DFT results

The etch step (*O)SiF3 + CH3F(g) → *OCH3 + SiF4(g) (CH3F breaking the last Si-O back bond; once the site has reacted with 1 HF) on OH-terminated α-quartz SiO2(0001) (geminal silanols, 9.7 OH/nm²) (1.44 nm² cell) was studied in HSE06-D3(BJ)//r2SCAN+rVV10 with a ωB97M-V cluster correction (remark: not checked against measurements; a better way to the gas may need less; other bonds change too), where its desorption energy E_des of the volatile product equals 0.24 eV.